Calculated properties

formula  case  theory  remark  result
a-Al2O3 with an OH site density of 7.2 sites/nm²  reaction Hf(NO3)4 → Hf(NO3)3* + NO3*, 1.11 nm² surface unit cell, gas-phase pressure of 10 Pa  transition-state theory on ωB97M-V//r2SCAN+rVV10  r2SCAN+rVV10 missed its lab check on sticking probabilities; a lower path may exist; includes a surface proton's move; one patch of a glass that a learned potential made; other bonds change too; the slab has a lower form; with estimated vibrations  decadic logarithm of the rate coefficient in s⁻¹ for reaction out of the adsorbed state at 250 °C -4.0
a-SiO2 with an OH site density of 4.1 sites/nm²  reaction [C2H3O2]* + Mo(NMe2)4 → NMe2* + [C2H3O2]Mo(NMe2)3 (Mo(NMe2)4 = tetrakis(dimethylamido)molybdenum) at a full inhibitor layer of acetic acid (bound by AcOH + OH* → C2H3O2* + H2O; 3.4 per nm²), less one molecule per cell,, 1.45 nm² surface unit cell, gas-phase pressure of 10 Pa  transition-state theory on rev-vdW-DF2//r2SCAN+rVV10  not checked against measurements; from a constrained structure, not a true saddle; one patch of a glass that a learned potential made; the slab has a lower form; with estimated vibrations  decadic logarithm of the rate coefficient in s⁻¹ for reaction out of the adsorbed state at 250 °C 5.0
a-Si3N4 slab terminated by NH2 (4.3 nm⁻²) and NH (4.3 nm⁻²)  reaction N-[C6H12BO2]* + MoO2Cl2 → N-MoOCl2(O[C6H12BO2])* at a full inhibitor layer of pinacolborane (bound by HBpin + H* → BC6H12O2* + H2; 1.7 per nm²), 1.16 nm² surface unit cell, gas-phase pressure of 10 Pa  transition-state theory on rev-vdW-DF2//r2SCAN+rVV10  not checked against measurements; its edge-sharing tetrahedra may be unusually reactive; one patch of a glass that a learned potential made; the slab has a lower form; with estimated vibrations  decadic logarithm of the rate coefficient in s⁻¹ for reaction out of the adsorbed state at 400 °C 2.1
a-HfO2 with an OH site density of 6.7 sites/nm²  reaction Hf(MeCp)2Me(OMe) → Hf(MeCp)2(OMe)* + Me* (Hf(MeCp)2Me(OMe) = methoxo(methyl)bis(methylcyclopentadienyl)hafnium), 1.19 nm² surface unit cell, gas-phase pressure of 10 Pa  transition-state theory on HSE06-D3(BJ)//r2SCAN+rVV10  r2SCAN+rVV10 missed its lab check on sticking probabilities; a lower path may exist; one patch of a glass that a learned potential made; other bonds change too; with estimated vibrations  decadic logarithm of the rate coefficient in s⁻¹ for reaction out of the adsorbed state at 250 °C -5.8
TiN (100), bare  reaction Ru(tmm)(CO)3 → Ru(tmm)(CO)2* + CO* (Ru(tmm)(CO)3 = tricarbonyl(trimethylenemethane)ruthenium) at a full inhibitor layer of butanal (bound by butanal → C4H7O* + ½ H2; 5.6 per nm²), less one molecule per cell,, 1.78 nm² surface unit cell, gas-phase pressure of 10 Pa  transition-state theory on optB88-vdW//r2SCAN+rVV10  not checked against measurements; with estimated vibrations  decadic logarithm of the rate coefficient in s⁻¹ for reaction out of the adsorbed state at 250 °C -11.7
clean Ru(0001) surface  reaction RuO4 → RuO4* (between the inhibitors) at a full inhibitor layer of CF3COOH (bound by CF3COOH → C2O2F3* + ½ H2; 6.3 per nm²), 1.57 nm² surface unit cell, gas-phase pressure of 10 Pa  transition-state theory on optB88-vdW//r2SCAN+rVV10  not checked against measurements; from a constrained structure, not a true saddle; the inhibitors move aside, over an unknown barrier; the top may be a constrained point on the way into the layer; with estimated vibrations  decadic logarithm of the rate coefficient in s⁻¹ for reaction out of the adsorbed state at 250 °C -17.2
clean W(110) surface  reaction HfCp(OMe)3 → Hf(C5H5)(OMe)2* + OMe* (HfCp(OMe)3 = (cyclopentadienyl)trimethoxohafnium) at a full inhibitor layer of acetic acid (bound by AcOH → C2H3O2* + ½ H2; 7.4 per nm²), 1.48 nm² surface unit cell, gas-phase pressure of 10 Pa  transition-state theory on rev-vdW-DF2//r2SCAN+rVV10  not checked against measurements; from a constrained structure, not a true saddle; with estimated vibrations  decadic logarithm of the rate coefficient in s⁻¹ for reaction out of the adsorbed state at 250 °C -61.0
hydroxylated ZrO2(-111) in the monoclinic phase, with 4.5 bridging OH/nm²  reaction HfCl4 → HfCl3* + Cl*, 1.33 nm² surface unit cell, gas-phase pressure of 10 Pa  transition-state theory on optB88-vdW//r2SCAN+rVV10  r2SCAN+rVV10 missed its lab check on sticking probabilities; an unconfirmed saddle; includes a rearrangement of the surface; the saddle may be that of another motion; with estimated vibrations  decadic logarithm of the rate coefficient in s⁻¹ for reaction out of the adsorbed state at 250 °C 0.3